Calculations on the reaction Si3H8(g) + H* → Si2H5* + SiH4(g) (exchange with a surface group; the molecule's Si atom gives one of its own H atoms to the leaving group, and takes the surface's) at a surface Si atom on H-covered Si(110) (1.25 nm² cell) with transition-state theory on ωB97M-V//r2SCAN+rVV10 (remark: not checked against measurements) yield a log10 of the rate in s⁻¹ per unoccupied site for gas-phase reactant at 1 Torr crossing the barrier at 400 °C of -8.8, a log10 of the rate in s⁻¹ per unoccupied site for gas-phase reactant at 1 Torr crossing the barrier at 600 °C of -6.4, a log10 of the rate in s⁻¹ per unoccupied site for gas-phase reactant at 1 Torr crossing the barrier at 800 °C of -4.9, a log10 of the rate in s⁻¹ per unoccupied site for gas-phase reactant at 1 Torr crossing the barrier at 1000 °C of -3.8, a log₁₀ of the first-order rate constant for reaction from the adsorbed state, in s⁻¹, at 400 °C of -0.4 and a log₁₀ of the first-order rate constant for reaction from the adsorbed state, in s⁻¹, at 600 °C of 2.5.
Calculations on the reaction O-H* + Si2H6 → O-SiH3* + SiH4 (first ligand exchange) on α-cristobalite SiO$_2$(101) with single silanols (one OH per surface Si) at 4.9 per nm² (periodic surface cell, 1.63 nm²) with transition-state theory on HSE06-D3(BJ)//r2SCAN+rVV10 (remark: r2SCAN+rVV10 missed its lab check on barriers; a lower path may exist) yield a log10 of the rate in s⁻¹ per unoccupied site for gas-phase reactant at 1 Torr crossing the barrier at 100 °C of -16.2, a log10 of the rate in s⁻¹ per unoccupied site for gas-phase reactant at 1 Torr crossing the barrier at 200 °C of -12.5, a log10 of the rate in s⁻¹ per unoccupied site for gas-phase reactant at 1 Torr crossing the barrier at 300 °C of -10.0, a log10 of the rate in s⁻¹ per unoccupied site for gas-phase reactant at 1 Torr crossing the barrier at 400 °C of -8.3, a log₁₀ of the first-order rate constant for reaction from the adsorbed state, in s⁻¹, at 100 °C of -11.2 and a log₁₀ of the first-order rate constant for reaction from the adsorbed state, in s⁻¹, at 200 °C of -6.4.